Simulation summary

| crystal | symmetry | method | result |
|---|---|---|---|
| Ca6PdPt5 | Cmmm, orthorhombic | r²SCAN | ħω_p 3.20 eV; Fermi-surface rms average of vF 6.06 ×10⁵ m/s; interconnect figure of merit ρλ 31.5 ×10⁻¹⁶ Ω m²; lowest plasma frequency ωp 2.97 eV; highest plasma frequency ωp in any direction 3.34 eV; resistivity–mean free path product along the best axis 29.9 ×10⁻¹⁶ Ω m² |
| CaMn4O8 | R-3m, rhombohedral | r2SCAN+U | E_form -2.13 eV/atom |